Crystal & Space group & Case & Functional & Remark & Result \\
\hline
diffusion of the O vacancy along the Σ13 (510)[001] symmetric tilt grain boundary in rock-salt MgO & - & charge 0 & DD-PBE0 & not checked against measurements; not relaxed in its magnetic state & defect segregation energy with respect to bulk MgO (negative = bound) -0.67 eV \\
MgF2(110) & - & reaction Mg* + 2 F* + 2 CO(g) → Mg vacancy + MgF2(CO)2(g) at a top Mg atom (originally bonded to 5 F), 1.58 nm² cell & r²SCAN+rVV10 & not checked against measurements & overall reaction energy per atom removed 5.29 eV \\
non-crystalline InGaZnO4 & - & O atom (bonded to 2 Ga and 1 Zn; 2.43 Å from the defect) at interstitial H (charge -1; as a hydroxyl; nearest metals Zn at 2.5 Å, Zn at 2.5 Å, Ga at 2.7 Å, In at 2.9 Å and Ga at 3.0 Å) & LAK on r²SCAN geometries & such values missed their lab check; a learned potential made the glass; it may ionize in a larger cell; metals trap two of the electrons, and in HSE06 such forms are almost never as stable as charge +1 & ¹⁷O NMR quadrupolar coupling parameter C_Q -5.19 MHz \\
gas-phase reaction CoCp(CO) + cyclo[NHSiH2NHSiH2] → CoH(cyclo[NSiH2NHSiH2])Cp(CO) & - & second reactant: a molecular model of a silazane ring of two Si; surface modeled: silicon nitride & ωB97X-D3(BJ) & a structure keeps a stray imaginary mode & entropy of reaction at 298 K and 1 bar -184.7 J/(mol K); zero-point vibrational energy contribution to the heat of reaction 1.6 kJ mol⁻¹ \\
gaseous Mo(C2H4)(CO) & - & name: carbonyl(ethylene)molybdenum & r²SCAN-D4//ωB97X-D3(BJ) & not checked against measurements; a ground state's spin is unsure & vertical IE 7.38 eV; adiabatic ionization energy (AIE) 6.80 eV; vertical electron affinity (VEA) 0.61 eV; adiabatic electron affinity EA_ad 0.86 eV; VDE (anion) 1.19 eV \\
HNMe2 adsorbed on fluorinated α-Al2O3(0001), with 15.3 bridging F per nm² & - & coverage 0.73 per nm², intact & r²SCAN+rVV10 & - & distortion energy of the surface on adsorption 0.00 eV; adsorbate strain energy (distortion/interaction analysis) 0.00 eV; interaction term of the adsorption energy, with adsorbate and surface in their deformed geometries -0.27 eV; adsorption energy contribution from nonlocal vdW correlation -0.19 eV \\
reaction CoCl* → Co* + Cl* on Co/Si-terminated CoSi(100) precovered with 15.4 Si per nm² & - & 1.17 nm² cell & rev-vdW-DF2 & this method missed its lab check on clean surfaces' barriers; the surface itself rearranges; the layer rearranges into a higher form than its reference, and a lower one may exist & forward activation barrier from the adsorbed reactant 0.05 eV; transition-state energy relative to the separately adsorbed products 1.28 eV; transition-state destabilization relative to the clean surface, both energies referenced to the gas (positive = less stable) -1.25 eV \\
TiSi2 (titanium disilicide) & #70 & Fe diffusion by exchange with a vacancy, on Ti's site, paired with a vacancy of Ti, axes a < b < c & RPBE on r²SCAN geometries & not checked against measurements & solute–vacancy binding energy (positive = attractive) 0.36 eV \\
gaseous BH2I⁻ & - & doublet, anion of: iodoborane & ωB97X-D3(BJ) & - & distance from central B to ligand H 1.204 Å; B–I distance 2.269 Å; bond angle ∠(H–B–H) 123 °; smallest H–B–I bond angle 110 °; largest ∠H–B–I 111 ° \\
amorphous indium gallium oxide (In:Ga = 1:5 in atomic ratio) with interstitial oxygen & - & at a site where it rests at charge 0 as a peroxide ion, with O bonded to Ga at 1.91 Å, Ga at 2.04 Å, and O bonded to Ga at 2.08 Å, Ga at 2.21 Å & HSE06 (relaxed in HSE06) & a learned potential made the glass; not checked against measurements, and a related check on crystals missed; the RPA puts such levels lower in energy; one site in one model; includes a lasting rearrangement of the glass & E_CBM - E(0/2-) 1.24 eV \\
PSG with a 1:8 P:Si atomic ratio (modeled as Si32P4O74) & - & reaction Si-O + H2O → Si-OH + H-O of one molecule with one Si-O bond, at one 1.62 Å bond picked as typical, with the attacked Si bonded to 4 O, and the leaving O to 2 Si at an angle of 137° to the bond & PBE0-D3(BJ) on r²SCAN+rVV10 geometries & barely checked against measurements; the glass is a bond-switching model; probably about 0.2 eV too low, to judge by coupled cluster on molecules & activation energy E_a from the lowest-energy pre-reaction state at the bond 1.89 eV \\
gas-phase dissociative ionization e⁻ + Co(C2Me2)(CO)(NO) → Co(C2Me2)(CO)⁺ + NO + 2 e⁻ & - & C2Me2: 2-butyne & B2GP-PLYP-D3(BJ)//ωB97X-D3(BJ) & not checked against measurements & thermochemical threshold at 0 K 7.76 eV \\
one Ir atom on free-standing pristine monolayer 1T-PtS2 & - & - & r²SCAN+rVV10 & this method missed its lab check & binding energy at the most stable site, relative to the free atom (positive = bound) 4.70 eV; transition-state energy relative to the isolated atom, for passage through the sheet -1.47 eV; relative energy of the deepest site (zero: Ir atom in its bulk) 2.88 eV; E_f of the penetration transition state (μ_Ir = bulk Ir) 6.11 eV \\
glassy Si3N4 & - & reaction Si-N + HF → Si-F + H-N of one molecule with one Si-N bond, at one 1.74 Å bond picked as typical, with the attacked Si bonded to 4 N, and the leaving N to 3 Si at angles of 109° and 130° to the bond & PBE0-D3(BJ) on r²SCAN+rVV10 geometries & a learned potential made the glass; the molecule splits at another bond first; the attacked bond doesn't fully break & calculated Γ–Γ gap of the periodic cell in the product configuration 4.94 eV \\
wurtzite ZnO with Li on 4.17% of the cation sites and Al on 4.17% of the cation sites & - & stress-free, one quasi-random Zn44Li2Al2O48 cell & PBEsol & not checked against measurements & √(C_33^D/ρ) 6.37 km s⁻¹ \\
gaseous TiClBr & - & name: bromochlorotitanium & r²SCAN-D4//ωB97X-D3(BJ) & the singlet is spin-contaminated, so the true gap is probably about twice this & electronic energy difference (singlet minus triplet) 0.47 eV \\
gaseous OSiMe3⁻ & - & singlet, anion of: trimethylsiloxyl radical & ωB97X-D3(BJ) & - & partial charge per CH3 group (Hirshfeld) -0.22 e; net atomic charge of silicon in the Hirshfeld scheme 0.29 e; net atomic charge of oxygen in the Hirshfeld scheme -0.65 e \\
gas-phase reaction GeH3I → GeH2 + HI & - & - & ωB97M-V//PBE0-D3(BJ) & not checked against measurements; the saddle lies below the separated products & ΔH‡ (298 K), one step 199.9 kJ mol⁻¹; single-step Gibbs free energy barrier at 298 K and 1 bar 191 kJ mol⁻¹; single-step Gibbs free energy barrier at 500 K and 1 bar 186 kJ mol⁻¹; single-step Gibbs free energy barrier at 700 K and 1 bar 180 kJ mol⁻¹ \\
F at the Σ7 (321)[-111] symmetric tilt grain boundary in fcc Ir & - & substituting on the most compressed Ir site, one solute atom per 0.83 nm² & r2SCAN & this method missed its lab check & energy of the segregated solute minus that of the solute on a substitutional site in bulk Ir -0.11 eV \\
single Na atom on free-standing ML 1T-TiS2 with a top-bottom S vacancy pair at the shortest possible separation & - & - & HSE06+rVV10 on r²SCAN+rVV10 geometries & not checked against measurements; the empty opening is metastable; assumes that the spin changes freely & E_b for penetration through the sheet, from the landing site 1.92 eV \\
the 180° domain wall on (21-30) in wurtzite SiC & - & an IDB* with a kink every 2½ cells, whose step moves those kinks, at +2% biaxial strain across the polar axis & HSE06 on r²SCAN+rVV10 geometries & not checked against measurements & domain wall energy per unit area 490.5 mJ/m²; barrier to domain-wall propagation by one step, whole wall moving together 360.0 mJ/m² \\
Mo & Im-3m & jump of one solute Ge atom into a neighboring Mo vacancy, 2.73 Å jump with fractional vector 0.5, 0.5, 0.5 & r²SCAN + a wind-force scattering model & this method missed its lab check; its sign is often wrong in transition metals & electron-wind coefficient K = Z*_wind ρ for current along the jump (negative for a push along the electron flow) 64 μΩ-cm \\
trigonal Te & P3121 & interstitial Al & HSE06 & a charge may not be stable; a lower state may be missing; a further charge may be stable; this method missed its lab check & max. stable charge state q 3 e \\
amorphous SiO2 surface with 4.1 OH groups per nm² & - & band of the symmetric C-H stretch of CH3 bonded to N (2 modes per cell) at the reacting site after the step O-H* + SiMe3(NMe2) → O-SiMe2(NMe2)* + CH4, 1.5 nm² cell & r²SCAN+rVV10 & not checked against measurements; one small patch, and a learned potential made the glass; noisy force constants; the product may have lower forms & absolute IR intensity A per cell (E-field perpendicular to the surface) 14 km/mol \\
first intermediate in the aqueous cleavage of the Si-Si bond of Si(SiH3)(CH3)(OH)-SiH3 (a cluster model of silicon with carbon) by F⁻ & - & 3 further explicit waters, etchant at 1 mol/L, associative path; at this point: adduct & ωB97M-V/SMD//B3LYP-D4 & - & WBI of the Si–Si bond to the leaving group 0.93; q_IAO(central Si) 0.97 e; IAO charge q(Si) of the leaving atom 0.32 e; WBI(Si–F, new bond) 0.37 \\
gas-phase reaction [Sr(OiPr)2]2 → 2 Sr(OiPr)2 & - & - & r²SCAN-D4//PBE0-D3(BJ) & not checked against measurements & 298 K dissociation enthalpy 253.0 kJ mol⁻¹ \\
2H-MoS2 & P63/mmc & vacancy of Mo, net spin 0 μB at charge 0 and 1 μB at charge -1 & r2SCAN & the spin is unsure; may be a broken-symmetry spin state & mass-weighted displacement ΔQ between charge states 0 and -1 0.38 amu^½ Å; peak atomic displacement for the 0/-1 charge-state pair 0.02 Å \\
Ge (germanium) & #227 & under a constant hydrostatic pressure of 4 GPa, in tension along [100], other stresses relaxed, stress and strain counted from the hydrostatic state & PBEsol & - & true tensile stress at 1% strain 0.99 GPa; true tensile stress at 2.5% strain 2.54 GPa; true tensile stress at 5% strain 5.12 GPa; true tensile stress at 7.5% strain 7.62 GPa; true tensile stress at 10% strain 10.1 GPa; true tensile stress at 12.5% strain 12.3 GPa \\
single Nb atom on free-standing ML 1H-WSe2 with one empty Se column & - & where it lands, in a periodic sheet of 79 atoms & HSE06+rVV10 on r²SCAN+rVV10 geometries & - & highest occupied eigenvalue aligned to the electrostatic vacuum potential on the atom's side -4.71 eV; LUMO energy referenced to vacuum at the atom-bearing face -3.84 eV \\
RP-phase Sr2TiO4 with 1 Hf_Ti per 4 f.u. & - & stress-free, space group P4/m & r²SCAN+rVV10 & not checked against measurements & effective coordination number (ECoN) of Hf 6; largest hafnium shift from the ideal position 0.00 Å; avg. bond distance for Ti 1.957 Å; minimum bond length around Ti 1.919 Å; effective coordination number (ECoN) of Ti 6; largest titanium shift from the ideal position 0.00 Å \\
pristine (10-10) face of AlN & - & ordered monolayer of the thiol C12H26S (R-SH → RS* + H*, R = dodecyl, H* on a surface anion), 3.24 molecules per nm², 1 per cell & rev-vdW-DF2 & not checked against measurements & energy of reaction per attached molecule starting from the unfunctionalised substrate and the gas (negative if downhill) -3.95 eV; area-normalized reaction energy with respect to the uncoated substrate and the vapor (negative values favorable) -12.8 eV/nm² \\
bare bixbyite In2O3(111) & - & ligand transfer O* + NbCl5 → O-NbCl4* + Cl*, which hands Cl to a top In atom (originally bonded to 5 O), 1.78 nm² cell & HSE06-D3(BJ)//r²SCAN+rVV10 & not checked against measurements & adsorption energy of the unreacted molecule (negative = exothermic) -3.12 eV \\